Computed values

With PBE+U, we obtain for potassium iron aluminum fluoride (K2FeAlF7) (No. 74) a total magnetic moment per atom of 0.00 Bohr magnetons per atom.